Calculated properties

Pb(110) on a NdGa₂(101̄1) substrate by r2SCAN+rVV10 → ideal work of separation (W_sep) 1.34 J/m^2, shortest interatomic distance across the interface 2.88 Å, contact potential difference V_CPD -0.0965 eV